At the HSE06 with spin–orbit coupling level, holes in CdHgMg₂S₄ (I4̄2m) shows a Seebeck coefficient at 900 K (doping 1e+18 per cm³) of 766 μV/K, a Seebeck coefficient at 900 K (doping 1e+19 per cm³) of 568 μV/K, a Seebeck coefficient at 900 K (doping 1e+20 per cm³) of 372 μV/K and a Seebeck coefficient at 900 K (doping 1e+21 per cm³) of 189 μV/K.

According to r2SCAN with spin–orbit coupling, electrons in K2Zr(IO3)6 (R-3) has a Seebeck coefficient at 900 K (doping 1e+18 per cm³) of -765 μV/K, a Seebeck coefficient at 900 K (doping 1e+19 per cm³) of -566 μV/K, a Seebeck coefficient at 900 K (doping 1e+20 per cm³) of -368 μV/K and a Seebeck coefficient at 900 K (doping 1e+21 per cm³) of -169 μV/K.